Computed values

first transition state for Ti–O bond cleavage in Ti(OH)2F-OTi(OH)3 (TiO2 cluster model) by H3PO4 in water, 3 further explicit waters, etchant at 1 mol/L, a path on which the metal first binds the new group; at this point: Ti-O forms | ωB97M-V/SMD//B3LYP-D4 | Ti(central)–O(leaving) Wiberg index 0.76
the third transition state in the aqueous cleavage of the Ti-O bond of Ti(OH)3-OTi(OH)3 (a cluster model of TiO2) by H2O2 (keeping its O-O bond), 3 further explicit waters, etchant at 1 mol/L, a path on which the metal first binds the new group; at this point: H transfer | ωB97M-V/SMD//B3LYP-D4 | Ti(central)–O(leaving) Wiberg index 1.06 | q_IAO(central Ti) 1.44 e | IAO atomic charge on the departing O atom -0.73 e
transition state 3 of the Ti(OH)F2-OTi(OH)3 + HF2⁻ reaction in water (Ti–O scission pathway, cluster model of TiO2), 3 further explicit waters, etchant at 1 mol/L, a path on which the metal first binds the new group; at this point: 2 H transfers | ωB97M-V/SMD//B3LYP-D4 | Ti(central)–O(leaving) Wiberg index 1.31 | q_IAO(central Ti) 1.56 e | IAO atomic charge on the departing O atom -0.75 e